With r2SCAN, we obtain for FeB-type YPt a calculated density of 10.69 g/cm3, an energy relative to competing phases of -96 meV per atom, a cohesive energy Ec of 6.25 eV per atom and a density of states at the Fermi level of 0.57 per eV per atom.